Within rVV10, the point defect V_S^0 (next to 2 Cr and 1 Ta) in Ta2CrS6 (C2/m, monoclinic) (supercell of 36 atoms) is found to have an average outward breathing displacement of the defect's nearest neighbours of 0.286 Å and a maximum host-atom displacement of 0.587 Å. A neutral Sn-on-Pd antisite (site 1 of 3) in Pd4NiCuSn2 (Pmmm) (32-atom cell) was studied in DFT (r2SCAN), where its average outward breathing displacement of the defect's nearest neighbours equals 0.035 Å and its maximum host-atom displacement equals 0.183 Å. Within DFT (r2SCAN), the point defect V_Ti^0 (site 2 of 3) in ZrTi5C6 (C2/m, monoclinic) (supercell of 36 atoms) is found to have an average outward breathing displacement of the defect's nearest neighbours of 0.095 Å and a maximum host-atom displacement of 0.105 Å. The point defect V_O^0 (site 1 of 3) in KNaGeO3 (Pna2_1, orthorhombic) (supercell of 48 atoms) was studied in DFT (r2SCAN), where its average outward breathing displacement of the defect's nearest neighbours equals -0.252 Å and its maximum host-atom displacement equals 0.422 Å. The point defect Zn_Al^0 in Ca5Zn2Al (Fmmm, orthorhombic) (supercell of 32 atoms) was studied in DFT (r2SCAN), where its average outward breathing displacement of the defect's nearest neighbours equals -0.021 Å and its maximum host-atom displacement equals 0.107 Å. The point defect V_O^0 (site 3 of 5) in Lu2AlNbO7 (Cm, monoclinic) (supercell of 33 atoms) was studied in hybrid DFT (HSE06), where its average outward breathing displacement of the defect's nearest neighbours equals -0.266 Å and its maximum host-atom displacement equals 0.356 Å. Within DFT (r2SCAN), the point defect V_Te^0 (next to 1 Cd and 3 Mg) in MgCd3STe3 (R3m, rhombohedral) (supercell of 32 atoms) is found to have an average outward breathing displacement of the defect's nearest neighbours of -0.308 Å and a maximum host-atom displacement of 1.176 Å. Within DFT (r2SCAN), a neutral Si vacancy (next to 3 Ge, 4 Mo, 2 Si and 1 V) in VMo3Ge5Si3 (Pm) (24-atom cell) is found to have an average outward breathing displacement of the defect's nearest neighbours of 0.016 Å and a maximum host-atom displacement of 0.083 Å. Within DFT (r2SCAN), the point defect V_Hg^0 (site 3 of 3) in Cd3Hg3S5Te (P3m1, trigonal) (supercell of 36 atoms) is found to have an average outward breathing displacement of the defect's nearest neighbours of -0.117 Å and a maximum host-atom displacement of 0.203 Å. The point defect V_Se^0 in W2MoSe2Te4 (P-6m2, hexagonal) (supercell of 36 atoms) was studied in r2SCAN+rVV10, where its average outward breathing displacement of the defect's nearest neighbours equals 0.025 Å and its maximum host-atom displacement equals 0.077 Å. Within r2SCAN+D3(BJ), the point defect V_S^0 (site 1 of 7) in ordered MoS1.75Te0.25 (P3m1, trigonal) (supercell of 36 atoms) is found to have an average outward breathing displacement of the defect's nearest neighbours of 0.003 Å and a maximum host-atom displacement of 0.095 Å. Within DFT (r2SCAN), a neutral Ga vacancy (site 3 of 3) in Ba2ZnIn3Ga4 (P-4m2) (30-atom cell) is found to have an average outward breathing displacement of the defect's nearest neighbours of -0.025 Å and a maximum host-atom displacement of 0.268 Å.